Calculated properties

Compound & Functional & Interfacial spacing d [Å] \\
\hline
Ni(001) on CaO(001) (rock salt structure) & r2SCAN+rVV10 & 2.35 \\